Q: What does GGA-PBEsol give for Sn5Ge2Si3 [Imm2]?
A: The bulk modulus is 56 GPa.

Task: estimate the GGA-PBEsol result for InAl5N4P2 [R3].
Answer: bulk modulus 112 GPa

Q: What does PET-OMAD-S (machine-learned potential) give for BAl4As4Sb [Imm2]?
A: The bulk modulus is 70 GPa.

Task: estimate the GGA-PBEsol result for TiSiTa2C4 [P2/m].
Answer: bulk modulus 289 GPa